{"compound": "cubic FeMn", "space_group": "Pm-3m, no. 221", "method": "OFR2", "volume [A^3/atom]": 10.8}